Computed values

With LAK on r2SCAN geometries, we obtain for an In atom (with a share of the trapped electrons; neighbours O at 2.17, 2.23, 2.31 and 2.34 Å; nearest metal Ga at 2.76 Å; 1.94 Å from the defect) at an O vacancy holding one H (charge -1; as H on metal; the missing O was bonded to 1 In and 2 Ga; nearest metals Ga at 1.7 Å, Ga at 1.9 Å, In at 1.9 Å, In at 3.2 Å and In at 3.3 Å) in amorphous In-Ga oxide (In:Ga = 2:1) (remark: such values missed their lab check, which had only other elements; a learned potential made the glass; it may ionize in a larger cell; metals trap two of the electrons, and in HSE06 such forms are almost never as stable as charge +1; the sign means little, as η is near 1) an indium-115 quadrupolar coupling C_Q of -231 MHz and an asymmetry parameter η of the electric field gradient tensor of 0.87.